formula	space group	case	method	remark	E$_f$ [eV atom⁻¹]
hexagonal BeHfSi	P6$_3$/mmc, #194	-	WC	-	-0.7
tetragonal MgSnO$_2$	P4mm, #99	-	rev-vdW-DF2	-	-2.0
Ta4SSe7	P3m1	-	PBE+D3(BJ)	-	-0.9
tetragonal Pb$_2$CGe	P-4m2, #115	-	GGA-PBE	-	1.0
calcite-type AlBO$_3$	-	-	MACE-MPA-0 (machine-learned potential)	-	-2.9
TiSiGeNbO8	I-4m2	-	revTPSS	doubtful: it includes the strain energy of another functional's geometry	-2.3
orthorhombic HfTiW$_2$Si$_4$	Pmm2, #25	-	GGA-PBEsol	-	-0.3
rhombohedral In$_3$AlO$_6$	R32, #155	R3 ordering, 38% unlike pairs	MACE-MPA-0 (machine-learned potential)	-	-2.0
rhombohedral Pt$_3$NiAl$_4$	R3, #146	-	GGA-PBE	doubtful: it includes the strain energy of another functional's geometry	-0.9
monoclinic Sc$_2$InGaO$_6$	Cm, #8	-	SevenNet-l3i5 (machine-learned potential)	-	-2.5
Ca3VCAs2	P-6m2	-	DFT-LDA	doubtful: it includes the strain energy of another functional's geometry	-0.3
rhombohedral MgSiPAs	R3m, #160	-	DFT-LDA	-	-0.1
tetragonal CaFe$_2$Se$_4$	I4$_1$/amd, #141	-	AM05	doubtful: it includes the strain energy of another functional's geometry	-0.5
tetragonal Mn$_3$Co$_3$In$_2$	P-4m2, #115	-	GGA-PBEsol	-	0.2
hexagonal MoCrAlC	P6$_3$mc, #186	-	MACE-MPA-0 (machine-learned potential)	-	-0.2
hexagonal Na$_2$Hg$_2$CTe	P-6m2, #187	-	MACE-MPA-0 (machine-learned potential)	-	0.5
Pt4SiPb3	Pm	-	TPSS	doubtful: it includes the strain energy of another functional's geometry	-0.2
tetragonal RuCoGeSi	P4mm, #99	-	SevenNet-0 (machine-learned potential)	-	-0.3
cubic Li$_3$NbS$_4$	P-43m, #215	-	GGA-PBEsol	-	-1.1
LaTiNO2	Pmma	-	GGA-PBE	-	-2.7
monoclinic RbMg$_4$LaAs$_4$	P2/m, #10	-	GGA-PBE	doubtful: it includes the strain energy of another functional's geometry	-0.8
Cd2ZnS2Se	P3m1	-	GGA-PBE	-	-0.7
monoclinic WPbSi$_2$O$_8$	Pm, #6	-	GGA-PBE	-	-2.0
orthorhombic PbHg$_2$Zn$_2$S$_5$	Imm2, #44	-	MACE-MPA-0 (machine-learned potential)	-	-0.4